Crystal & Symmetry & System & Functional & Result \\
\hline
BaAuIn6 & P4/mmm & 197Au Mössbauer spectrum & r²SCAN & quadrupole splitting (Au) 0.47 mm/s; field gradient Vzz (Au) 4.43 ×10²¹ V/m²; field gradient's asymmetry (Au) 0.00 \\
NaBa$_{4}$B$_{3}$N$_{6}$ & Im-3m & T/K = 300 & r²SCAN & tunnelling percent of conductivity 11 \\